Simulation summary

[HSE06 on r2SCAN geometries] amorphous oxide of In and Ga in the atomic ratio 3:1, In atom (bonded to 5 O and 1 H; to 6 O without the defect; 2.36 Å from the defect) at an O vacancy holding one H (charge +1; as H on metal; the missing O was bonded to 3 In and 1 Ga; nearest metals In at 2.0 Å, In at 2.4 Å, Ga at 2.5 Å, In at 2.6 Å and In at 2.8 Å) (remark: such values missed their lab check, which had only other elements; a learned potential made the glass; includes a lasting rearrangement of the glass): ¹¹⁵In C_Q = 260 MHz
[LAK on r2SCAN geometries] amorphous oxide of In and Zn in the atomic ratio 2:1, In atom (bonded to 6 O and 1 H; to 6 O without the defect; 2.06 Å from the defect) at an O vacancy with one H 2.7 Å away (charge -1; as H on metal; the missing O was bonded to 3 In and 1 Zn; the metals nearest to the vacant site are In at 1.5 Å, In at 2.1 Å, Zn at 2.2 Å, In at 2.4 Å and In at 3.7 Å) (remark: such values missed their lab check, which had only other elements; a learned potential made the glass; it may ionize in a larger cell; metals trap two of the electrons, and in HSE06 such forms are almost never as stable as charge +1): ¹¹⁵In C_Q = -166 MHz
[HSE06 on r2SCAN geometries] amorphous In-Zn oxide (In:Zn = 5:1), In atom (bonded to 5 O; 3.90 Å from the defect) at an O vacancy (charge +2; the missing O was bonded to 2 In and 1 Zn; nearest metals Zn at 2.1 Å, In at 2.5 Å, In at 2.5 Å, Zn at 2.6 Å and In at 3.4 Å) (remark: such values missed their lab check, which had only other elements; a learned potential made the glass): ¹¹⁵In C_Q = 259 MHz
[HSE06 on r2SCAN geometries] amorphous oxide of In and Ga in the atomic ratio 2:1, In atom (bonded to 5 O at 2.06 to 2.25 Å), defect-free, melt-quenched sample 8 (remark: such values missed their lab check, which had only other elements; a learned potential made the glass): ¹¹⁵In C_Q = 226 MHz